formula, symmetry, system, method, result
Cd3 Mg1 S6 Zn2, P3m1, "-3% (11-20) biaxial strain, out-of-plane dimension fixed", r²SCAN, theoretical smallest valence-to-conduction band gap at the same k-point 2.014 eV
Ga1 In3 Pd1 Sr1, Cm, uniaxial [010] strain of -0.5%, GGA-PBEsol, "N(E) within ~0.4 eV of EF 0.381 states/eV per atom; strain energy Es 0.154 meV per atom; uniaxial stress (+ tensile, − compressive) -0.410 GPa"